Calculated properties

detailed balance with unit sticking on optB88-vdW//rev-vdW-DF2 gives CH2NH on the Al-terminated (110) surface of D0₂₃ ZrAl3 (remark: the same calculation in rev-vdW-DF2 missed its lab check on binding energies) a log10 of the desorption rate constant in s⁻¹ (200 °C) of -1.1, a log10 of the desorption rate constant in s⁻¹ (300 °C) of 2.2 and a log10 of the desorption rate constant in s⁻¹ (400 °C) of 4.4.
detailed balance with unit sticking on optB88-vdW//rev-vdW-DF2 gives Hf(CH3)2Cp2 adsorbed on Si-terminated HfSi(210) (axes b < c < a) (remark: the same calculation in rev-vdW-DF2 missed its lab check on binding energies) a log10 of the desorption rate constant in s⁻¹ (200 °C) of 4.2, a log10 of the desorption rate constant in s⁻¹ (300 °C) of 6.5 and a log10 of the desorption rate constant in s⁻¹ (400 °C) of 8.2.
detailed balance with unit sticking on optB88-vdW//rev-vdW-DF2 gives HCHO on Ir(100) (remark: the same calculation in rev-vdW-DF2 missed its lab check on binding energies) a log10 of the desorption rate constant in s⁻¹ (200 °C) of 3.0, a log10 of the desorption rate constant in s⁻¹ (300 °C) of 5.6 and a log10 of the desorption rate constant in s⁻¹ (400 °C) of 7.3.
detailed balance with unit sticking on rev-vdW-DF2 predicts that adsorbed [Rh(acac)(CO)2] on the (100) surface of rhodium (acac: acetylacetonate) (remark: this method missed its lab check on binding energies) has a log10 of the desorption rate constant in s⁻¹ (200 °C) of -23.7, a log10 of the desorption rate constant in s⁻¹ (300 °C) of -16.1 and a log10 of the desorption rate constant in s⁻¹ (400 °C) of -10.8.
detailed balance with unit sticking on optB88-vdW//rev-vdW-DF2 predicts that adsorbed Al(Me-amd)Cl2 on IrAl(110) with Al/Ir termination (Me-amd: N,N'-dimethylacetamidinate) (remark: the same calculation in rev-vdW-DF2 missed its lab check on binding energies) has a log10 of the desorption rate constant in s⁻¹ (200 °C) of -1.3 and a log10 of the desorption rate constant in s⁻¹ (300 °C) of 2.5.
detailed balance with unit sticking on rev-vdW-DF2 predicts that Al(C2H5)2Cl adsorbed on Al-terminated RuAl(100) (remark: this method missed its lab check on binding energies) has a log10 of the desorption rate constant in s⁻¹ (200 °C) of -1.6 and a log10 of the desorption rate constant in s⁻¹ (300 °C) of 1.9.
detailed balance with unit sticking on optB88-vdW//rev-vdW-DF2 gives SiHF3 on Pt(111) (remark: the same calculation in rev-vdW-DF2 missed its lab check on binding energies; some starts fell apart, so it may be short-lived) a log10 of the desorption rate constant in s⁻¹ (200 °C) of 12.4, a log10 of the desorption rate constant in s⁻¹ (300 °C) of 12.7 and a log10 of the desorption rate constant in s⁻¹ (400 °C) of 13.0.
detailed balance with unit sticking on rev-vdW-DF2 predicts that SiI3OCH(CH2N(CH3)2)(CH3)* on NiSi(010), Ni/Si termination, axis setting b < a < c (remark: this method missed its lab check on binding energies; the surface itself rearranges) has a log10 of the desorption rate constant in s⁻¹ (200 °C) of 1.5, a log10 of the desorption rate constant in s⁻¹ (300 °C) of 4.6 and a log10 of the desorption rate constant in s⁻¹ (400 °C) of 6.8.
detailed balance with unit sticking on rev-vdW-DF2 predicts that Al(CH3)3* on Al-terminated NiAl(100) (remark: this method missed its lab check on binding energies; some starts fell apart, so it may be short-lived) has a log10 of the desorption rate constant in s⁻¹ (200 °C) of 3.5, a log10 of the desorption rate constant in s⁻¹ (300 °C) of 6.1 and a log10 of the desorption rate constant in s⁻¹ (400 °C) of 7.9.
detailed balance with unit sticking on rev-vdW-DF2 gives Hdmap adsorbed on Al/Cu-terminated θ-CuAl2(101) (Hdmap: 1-dimethylamino-2-propanol) (remark: this method missed its lab check on binding energies) a log10 of the desorption rate constant in s⁻¹ (200 °C) of 3.8, a log10 of the desorption rate constant in s⁻¹ (300 °C) of 6.3 and a log10 of the desorption rate constant in s⁻¹ (400 °C) of 8.0.
detailed balance with unit sticking on optB88-vdW//rev-vdW-DF2 gives CH3CH2NH2 adsorbed on the Co/Si-terminated CoSi2(110) surface (remark: the same calculation in rev-vdW-DF2 missed its lab check on binding energies) a log10 of the desorption rate constant in s⁻¹ (200 °C) of 4.2, a log10 of the desorption rate constant in s⁻¹ (300 °C) of 6.4 and a log10 of the desorption rate constant in s⁻¹ (400 °C) of 7.9.
detailed balance with unit sticking on optB88-vdW//rev-vdW-DF2 predicts that Hhfac adsorbed on Al/Cu-terminated η2-CuAl(001) (axes b < c < a) (Hhfac: hexafluoroacetylacetone (enol)) (remark: the same calculation in rev-vdW-DF2 missed its lab check on binding energies) has a log10 of the desorption rate constant in s⁻¹ (200 °C) of -14.7, a log10 of the desorption rate constant in s⁻¹ (300 °C) of -8.8 and a log10 of the desorption rate constant in s⁻¹ (400 °C) of -4.7.